Simulation summary

Compound, Space group, Functional, Remark, Result, measured
wurtzite BP, -, DFT (LDA), -, isotropic shear modulus μ (Hill approximation) 169.1 GPa; E_Hill 384.9 GPa; total-energy difference E − E_P63/mmc -466.9 meV/atom; νH 0.138; empirically predicted hardness HV 25.54 GPa, "BP (F-43m): shear modulus 136 GPa, Young's modulus 324 GPa, Poisson's ratio 0.19; BP (sphalerite, F-43m): microindentation hardness 37 GPa (low-temperature form)"
PbSiO3, Pm-3m, revPBE, -, isotropic shear modulus μ (Hill approximation) 111.5 GPa; E_Hill 277.4 GPa; elastic constant C11 246.5 GPa; elastic constant C12 148.1 GPa; elastic constant C44 191.0 GPa, PbSiO3 (amorphous): Young's modulus 44.08 GPa
monoclinic InSe, -, PBE+D3(BJ), -, isotropic shear modulus μ (Hill approximation) 18.23 GPa; E_Hill 46.09 GPa; total-energy difference E − E_R3m -1.51 meV/atom; νH 0.264, -
Sc2Nb2Al3, P6/mmm, PET-MAD-S 1.6 (machine-learned potential), -, isotropic shear modulus μ (Hill approximation) 71.31 GPa; E_Hill 174.1 GPa; elastic constant C11 198.8 GPa; elastic constant C12 45.69 GPa; elastic constant C13 60.21 GPa; elastic constant C33 207.5 GPa, -
HfWN₂, P6̄m2, SevenNet-0 (machine-learned potential), -, isotropic shear modulus μ (Hill approximation) 113.5 GPa; E_Hill 315.4 GPa; elastic constant C11 628.4 GPa; elastic constant C12 372.4 GPa; elastic constant C13 352.3 GPa; elastic constant C33 933.3 GPa, -
GeBiSbSe₄, R3m, PET-OMat-S (machine-learned potential), doubtful: it relaxed to a cell whose proportions differ from the given one's by over 8%, isotropic shear modulus μ (Hill approximation) 10.45 GPa; E_Hill 28.62 GPa; elastic constant C11 66.46 GPa; elastic constant C12 32.52 GPa; elastic constant C13 29.58 GPa; elastic constant C33 35.23 GPa, -
W, -, SevenNet-l3i5 (machine-learned potential), -, isotropic shear modulus μ (Hill approximation) 90.49 GPa; E_Hill 248.2 GPa; elastic constant C11 455.5 GPa; elastic constant C12 254.6 GPa; elastic constant C44 84.38 GPa, "shear modulus 157 GPa (polycrystal, 298 K, typical value, isotropic), Young's modulus 400 GPa (bulk), C11 523 GPa (single crystal, 293 K), C12 206 GPa (single crystal), C44 160.72 GPa (bcc, single crystal, 300 K, adiabatic)"
InGaSb₂, P3m1, MACE-MPA-0+D3(BJ) (machine-learned potential), -, isotropic shear modulus μ (Hill approximation) 21.41 GPa; E_Hill 55.97 GPa; elastic constant C11 77.38 GPa; elastic constant C12 38.73 GPa; elastic constant C13 27.09 GPa; elastic constant C33 94.74 GPa, -